Ta6MoW4Co in Imm2 | DFT (r2SCAN) | E_form: -0.09 eV/atom
Ga5N3As2 in C2 | PET-OMat-S+D3(BJ) (machine-learned potential) | E_form: -0.29 eV/atom
RuPd5GeSi2 in Amm2 | PET-OMAD-S (machine-learned potential) | E_form: -0.58 eV/atom
CdHg4ZnS6 in Cm | PET-OMat-S (machine-learned potential) | E_form: -0.32 eV/atom
CdIn4Sn4 in Cm | DFT-PBEsol | E_form: 0.02 eV/atom
SrLaBiZrO6 in R3 | WC (remark: doubtful: it includes the strain energy of another functional's geometry) | E_form: -2.81 eV/atom
Ti10PdPt in C2/m | rev-vdW-DF2 (remark: doubtful: it includes the strain energy of another functional's geometry) | E_form: -0.28 eV/atom
CoCrS2Br2 in P21/m | rev-vdW-DF2 | E_form: -0.73 eV/atom
stage-2 LiC12, 2D form, 1L nanosheet | rev-vdW-DF2 | E_form: -0.03 eV/atom
Fe3Co8Pd2 in C2/m | DFT-PBEsol | E_form: 0.05 eV/atom
MgCd4S5 in R3m | hybrid DFT (HSE06) | E_form: -0.90 eV/atom
La3Pt2NiIn3 in P-62m | DFT-PBEsol | E_form: -0.83 eV/atom
CaMg3O12 in C2 | hybrid DFT (HSE06) | E_form: -1.18 eV/atom
Ca2MgS3 in Immm | optB88-vdW | E_form: -2.18 eV/atom
Ta3Al2 in P4/mbm | PET-OMAD-S (machine-learned potential) | E_form: -0.19 eV/atom
Mn2Co3Si in Cmmm | DFT-PBEsol | E_form: -0.28 eV/atom
Y3LuSi4 in Cm | rev-vdW-DF2 (remark: doubtful: it includes the strain energy of another functional's geometry) | E_form: -0.82 eV/atom
Mn2TiS4 in C2/m | DFT-PBEsol | E_form: -0.94 eV/atom
HgZn5Se2Te4 in P3 | DFT-PBEsol | E_form: -0.40 eV/atom
Au5Zn4Ge in P4/mmm | vdW-DF (remark: doubtful: it includes the strain energy of another functional's geometry) | E_form: -0.05 eV/atom
Ag3AuAl4O8 in Imm2 | SevenNet-l3i5 (machine-learned potential) | E_form: -1.95 eV/atom
NbVSb4 in Cm | r2SCAN-L (remark: doubtful: it includes the strain energy of another functional's geometry) | E_form: -0.17 eV/atom
In4Bi3SbS8 in R-3m | MACE-MPA-0 (machine-learned potential) | E_form: -0.35 eV/atom
CdSnO3 in R3c | DFT (r2SCAN) | E_form: -1.63 eV/atom